[HSE06 hybrid DFT] cubic diamond (carbon), substitutional Y dopant (Y_C), charge-neutral, 1 unpaired spin (remark: from a small supercell, whose images affect the defect strongly; rough, as an atom is too loosely held to be harmonic): radial force constant of the shortest Y–C pair = 24.8 eV/Å², Y–C stretching force constant for the 2nd nearest C atom = 28.5 eV/Å², radial force constant per pair for the 3rd to 4th shortest Y–C distances = 24.9 eV/Å²